[HSE06 on r2SCAN+rVV10 geometries] 4-layer GaS stack in AbbA BccB CbbC AccA stacking order, sites lettered from the bottom, anions in capitals (remark: not checked against measurements): layer-projected weight of the conduction band minimum (CBM) on layer 1 from the bottom = 9 %, layer-projected weight of the conduction band minimum (CBM) on layer 2 from the bottom = 41 %, layer-projected weight of the conduction band minimum (CBM) on layer 3 from the bottom = 41 %, layer-projected weight of the conduction band minimum (CBM) on layer 4 from the bottom = 9 %